Q: What does r2SCAN+rVV10 give for the reaction MoCl5 → MoCl4* + Cl* at a full inhibitor layer of methanesulfonic acid (bound by MeSO3H + OH* → CH3SO3* + H2O; 3.6 per nm²), less one molecule per cell, on amorphous Al2O3 with 7.2 OH/nm² (cell footprint 1.11 nm²) (remark: an unconfirmed saddle; one patch of a glass that a learned potential made; the slab has a lower form)?
A: The Bader charge of the reacting Al atom at the transition state is 2.58 e, the Bader charge of the reacting O atom at the transition state is -1.33 e, the Bader charge of the reacting Mo atom at the transition state is 2.20 e and the Bader charge of the reacting Cl atom at the transition state is -0.67 e.